Crystal & Case & Theory & Remark & Cl 2p3/2 binding energy (referenced to the Fermi level, calibrated to one measured line) [eV] \\
\hline
adsorbate-free W (110) facet & Cl atom (in BCl2; bonded to B, and to 2 W of the surface) of the adsorbed product of the step BCl3 → BCl2* + Cl*, 0.88 nm⁻² coverage & RPBE ΔSCF on r2SCAN+rVV10 geometries & its lab check passed, but had no case like this; the product may have lower forms & 199.97 \\